First-principles data

Q: What does r2SCAN give for ordered NiGe0.25Si0.75 (Pm)?
A: The elastic constant (C46) is 1.1 GPa.

Q: What does r2SCAN give for TiTa5C4 (C2/m)?
A: The elastic constant (C46) is -22.3 GPa.